Calculated properties

[DFT (r2SCAN)] Ge₅STe₄ in Cm, no. 8, +2.4% (001) biaxial strain, out-of-plane dimension fixed: harmonic mean of the directional hole effective masses = 0.294 m_e, elastic strain energy = 6.301 meV per atom, ⟨σ∥⟩ (tension positive) = 1.623 GPa
[DFT (PBE)] Y3Sc2GaN6 in Cm: harmonic mean of the directional hole effective masses = 0.488 m_e
[AM05] InGaSeTe, 2D sheet: harmonic mean of the directional hole effective masses = 0.211 m_e
[SCAN] Sc₃In₃GaN₇ in R3m, no. 160, (0001) in-plane biaxial strain of +1.5%: harmonic mean of the directional hole effective masses = 0.492 m_e
[WC] Cu₂InGaO₄ in P3̄m1, no. 164 (remark: doubtful): harmonic mean of the directional hole effective masses = 2.950 m_e
[PBE+D3(BJ)] LiBiI₄ in Imma, no. 74 (remark: doubtful): harmonic mean of the directional hole effective masses = 0.787 m_e
[DFT (LDA)] Al3Ga3WO12 in R3: harmonic mean of the directional hole effective masses = 2.134 m_e
[GLLB-SC] Mg2Zn2S3Se in Amm2, +2% biaxial strain in the (100) plane: harmonic mean of the directional hole effective masses = 0.600 m_e
[rVV10] W₃MoSe₇Te in Cm, no. 8, +3.38% [001]/[010] shear strain: harmonic mean of the directional hole effective masses = 0.988 m_e, elastic strain energy = 5.004 meV per atom, shear stress = 2.148 GPa
[mBJ] Sc₃GaAlN₅ in I4mm, no. 107: harmonic mean of the directional hole effective masses = 0.406 m_e
[DFT (PBEsol)] Cd₂SSe in P3m1, no. 156, (112̄0) in-plane biaxial strain of +0.75%: harmonic mean of the directional hole effective masses = 0.251 m_e, elastic strain energy = 0.604 meV per atom, ⟨σ∥⟩ (tension positive) = 0.579 GPa
[DFT (r2SCAN)] Na₂H₃CO₄F in P2₁/m, no. 11, (010) in-plane biaxial strain of -1% (remark: doubtful): harmonic mean of the directional hole effective masses = 5.463 m_e
[GLLB-SC] CdZn₅S₃Se₃ in Cm, no. 8, (100) in-plane biaxial strain of +3%: harmonic mean of the directional hole effective masses = 0.431 m_e
[DFT (PBE)] RbAgI₂ in P3̄m1, no. 164: harmonic mean of the directional hole effective masses = 1.009 m_e
[DFT (PBEsol)] spinel MgRh₂O₄, (111) in-plane biaxial strain of +2% (remark: doubtful): harmonic mean of the directional hole effective masses = 4.787 m_e, elastic strain energy = 6.664 meV per atom
[DFT (LDA)] HfSnS₄ in P3m1, no. 156, +2.25% [11̄00]/[112̄0] shear strain: harmonic mean of the directional hole effective masses = 0.652 m_e, elastic strain energy = 1.910 meV per atom, shear stress = 1.255 GPa